Simulation summary

crystal  symmetry  method  result
B₂₄Ca₃Y  Cmmm, No. 65  r2SCAN  unscreened plasma energy of free electrons 3.13 eV; least unscreened plasma energy over polarisations 2.43 eV; lowest plasmon 1.16 eV; interband onset 2.28 eV; width of clear window above plasmon 1.12 eV; sunlight absorbed by an opaque piece 68 %
AsCuLaP  Imm2, No. 44  r2SCAN  unscreened plasma energy of free electrons 2.75 eV; least unscreened plasma energy over polarisations 2.49 eV; lowest plasmon 15.30 eV; sunlight absorbed by an opaque piece 58 %; daylight through a 10 nm film 29 %; width of hyperbolic range 0.00 eV
Ag₅F  Cmmm, No. 65  r2SCAN  unscreened plasma energy of free electrons 6.05 eV; least unscreened plasma energy over polarisations 4.84 eV; plasmonic quality −ε1/ε2 at 633 nm 1.5; sunlight absorbed by an opaque piece 32 %; daylight through a 10 nm film 62 %; width of hyperbolic range 0.00 eV
PPtTb  P6̄m2, No. 187  r2SCAN  unscreened plasma energy of free electrons 4.17 eV; lowest plasmon 16.28 eV; sunlight absorbed by an opaque piece 54 %; daylight through a 10 nm film 37 %; width of hyperbolic range 0.00 eV; mean interband ε2 from 800 to 2500 nm 13
Au₂BaGeIn  P4/nmm, No. 129  r2SCAN  unscreened plasma energy of free electrons 4.65 eV; least unscreened plasma energy over polarisations 4.24 eV; lowest plasmon 11.27 eV; plasmonic quality −ε1/ε2 at 633 nm 0.11; sunlight absorbed by an opaque piece 40 %; daylight through a 10 nm film 28 %
Al₂Ga₄Sn  P1̄, No. 2  r2SCAN  unscreened plasma energy of free electrons 9.10 eV; least unscreened plasma energy over polarisations 8.29 eV; lowest plasmon 14.11 eV; plasmonic quality −ε1/ε2 at 633 nm 1.8; sunlight absorbed by an opaque piece 11 %; daylight through a 10 nm film 8 %
AuC₂GaTa₄  P6̄m2, No. 187  r2SCAN  unscreened plasma energy of free electrons 3.88 eV; least unscreened plasma energy over polarisations 1.84 eV; lowest plasmon 19.83 eV; plasmonic quality −ε1/ε2 at 633 nm 0.01; sunlight absorbed by an opaque piece 43 %; daylight through a 10 nm film 23 %
Cu₄GaNi  C2/m, No. 12  r2SCAN  unscreened plasma energy of free electrons 6.46 eV; least unscreened plasma energy over polarisations 6.07 eV; lowest plasmon 11.96 eV; plasmonic quality −ε1/ε2 at 633 nm 0.70; sunlight absorbed by an opaque piece 28 %; daylight through a 10 nm film 28 %